DFT results

ZnSe (space group R3m) by r²SCAN -> calculated widest gap near the Fermi level 1.891 eV, calculated gap between filled and empty levels 1.891 eV [measured: ZnSe (F-43m): band gap = 2.8 eV (0 K)]
HfNb4N5 (space group I4/m), (100) facet, 3.5 Å thick by r²SCAN -> mean distance to the nearest neighbour 2.070 Å, distance between the film's outermost nuclei 2.783 Å, shortest distance between two atoms 2.027 Å
LaPo (space group Fm-3m), v_Po⁰ defect, 32-atom host supercell by r²SCAN -> density of states within about 0.4 eV of the Fermi level 0.789 states/eV per atom
Y3Al4Ge2 (space group P31m), As_Ge defect, 1/6 substitution by HSE -> substitution energy -0.46 eV